Calculated properties

Compound	Space group	Case	Functional	Remark	Result	experiment
triclinic CuWO4	P-1	-	PBEsol+U	not the ground state	calculated maximum gap around the Fermi energy 1.836 eV; calculated E_gap (HOMO-LUMO) 0.000 eV	band gap 2.3 eV
Sr3Ga8	P-1, No. 2	neutral Ga vacancy defect (site 2 of 4), supercell size: 44 atoms	rev-vdW-DF2	-	mean density of states in a window of roughly ±0.4 eV centred on E_F 0.430 states/eV per atom	-
ordered Hf0.5Ti1.5CSi	Pm, No. 6	neutral Ti vacancy defect (site 3 of 3), supercell size: 32 atoms	r2SCAN+SOC	-	mean density of states in a window of roughly ±0.4 eV centred on E_F 0.414 states/eV per atom	-
Sc4Ru2ZnGa	R-3m	(11-20) surface, 6.9 Å film	DFT (r2SCAN)	-	work function 3.89 eV	-
RaCd2As2	P-3m1, No. 164	-	DFT-PBEsol	-	E_f -0.57 eV/atom	-
Au3InAl	P21/m	(100) surface, 10.8 Å film	DFT-PBEsol	doubtful: the cells may differ in a second way, such as a distortion that only some of them made, so their differences needn't come from the stated change	mean density of states in a window of roughly ±0.2 eV centred on E_F 0.295 states/eV per atom	-
HfTi3C2N2	P4/mmm	neutral N vacancy (next to 6 Ti), 32-atom cell, from the pure elements	DFT-PBEsol	-	energy of formation 2.47 eV	-
FeBi2	I4/mcm	(101) surface, 8.7 Å film	hybrid DFT (HSE06)	doubtful: it includes the strain energy of another functional's geometry	surface energy σ 0.36 J/m^2	-
β-PtO2	Pnnm	-	LAK	doubtful: it includes the strain energy of another functional's geometry	E_f -0.75 eV/atom	PtO2 (phase not stated): formation enthalpy -134 kJ/mol (298 K)
PuS	Fm-3m, No. 225	substitutional Se impurity at the S site, 1 of 16 replaced	PET-OMat-S (machine-learned potential)	-	substitution energy E_sub 0.60 eV	-
ZrTiTe3(010) surface	P21/m, No. 11	d_slab = 7.6 Å	r2SCAN+SOC	doubtful: the gap is so narrow that the bands may be crossed or inverted	calculated minimum direct band gap 0.272 eV	-
Fe6CoGe	P4/mmm, No. 123	substitutional Ir impurity at the Co site, 1 of 4 replaced	OFR2	doubtful: it includes the strain energy of another functional's geometry	substitution energy E_sub 0.20 eV	-
Mg3AlSc2Cd2	Immm	-	r2SCAN-L	-	E_f -0.20 eV/atom	-
LaYSc2O6(110) surface	Pmn21, No. 31	d_slab = 9.3 Å	DFT (r2SCAN)	-	surface energy σ 1.92 J/m^2	-
Co2NiAl4	R3m, No. 160	-	EAM (force field)	-	cell volume per atom 13.0 Å³/atom	-
Pd2B	Pnnm, No. 58	substitutional Ni impurity at the Pd site, 25% Ni-doped	r2SCAN+SOC	-	mean density of states in a window of roughly ±0.4 eV centred on E_F 0.284 states/eV per atom	-
BaMgAu2Zn(100) surface	I-4m2, No. 119	d_slab = 8.7 Å	DFT (r2SCAN)	-	mean nearest-neighbor separation 2.807 Å; slab thickness between the outermost nuclei 6.623 Å; shortest nearest-neighbor distance 2.632 Å	-
CoNi2	-	thin (0001)-oriented layer, film thickness ~12 Å, {111}-oriented with respect to the parent cubic axes, Pt in place of the outermost Ni	DFT-PBEsol	-	mean nearest-neighbor separation 2.432 Å; separation of the outermost nuclei along the surface normal 10.44 Å; nearest-neighbour distance from a substitution site to the rest of the slab 2.648 Å	-
In3BN4	P-43m, No. 215	neutral B vacancy defect, supercell size: 64 atoms	DFT (r2SCAN)	-	average outward displacement of the defect's nearest neighbors 0.977 Å; largest host-atom relaxation distance 1.783 Å	-
Ge4Sn2STe5	Cm, No. 8	-	hybrid DFT (HSE06)	doubtful: the cells may differ in a second way, such as a distortion that only some of them made, so their differences needn't come from the stated change	harmonic average of the effective mass of holes over crystal directions 0.691 m0	-
CaPtGe	P31m, No. 157	substitutional Sn impurity at the Ge site, 1 of 9 replaced	HSE12s	-	mean density of states in a window of roughly ±0.4 eV centred on E_F 0.348 states/eV per atom	-
B1 CdS	-	substitutional Pd impurity at the Cd site, 1 of 27 replaced	DFT-PBEsol	-	substitution energy E_sub 0.86 eV	-
Hf2CrIr	P4/mmm	-	DFT-PBEsol	-	elastic constant C13 136.7 GPa; elastic constant C33 308.1 GPa; elastic constant C44 85.57 GPa; largest single-site spin moment (m_max) 1.012 Bohr magnetons; ν_VRH 0.336; aggregate compressional wave velocity V_P 4.254 km s⁻¹	-
Mo3B4	Immm, No. 71	-	DFT-PBEsol	-	cell volume per atom 9.5 Å³/atom	-
LiTiP2O7	P21	neutral Ti vacancy, 44-atom cell, from the pure elements	DFT (r2SCAN)	doubtful: a label or description may not fit the structure that was computed	energy of formation 5.07 eV	-
NbPdAu7	Imm2, No. 44	-	PET-OMAD-S (machine-learned potential)	-	cell volume per atom 16.7 Å³/atom	-
Ta2Nb5	I4/mmm, No. 139	-	DFT (r2SCAN)	-	mean density of states in a window of roughly ±0.2 eV centred on E_F 1.447 states/eV per atom	-
La4Zn3Bi8	Fmm2, No. 42	neutral Zn on the Bi site (site 2 of 3), supercell size: 30 atoms	DFT-PBEsol	-	average outward displacement of the defect's nearest neighbors -0.032 Å; largest host-atom relaxation distance 0.144 Å	-
TaW2Mo	F-43m, No. 216	-	DFT (LDA)	doubtful: it includes the strain energy of another functional's geometry	E_f -0.10 eV/atom	-
La3Al4Ge2	C2/m	(010) surface, 6.5 Å film	DFT-PBEsol	-	mean nearest-neighbor separation 2.740 Å; slab thickness between the outermost nuclei 4.569 Å; shortest nearest-neighbor distance 2.455 Å	-
RuAl2	Fddd, No. 70	substitutional Sb impurity at the Al site, 1 of 16 replaced	PBEsol+U	doubtful	cell spin magnetic moment 0.100 Bohr magnetons	-
ordered W0.5Mo0.5S0.5Te1.25Se0.25	Cm, No. 8	-	r2SCAN+D3(BJ)	-	E_f -0.43 eV/atom	-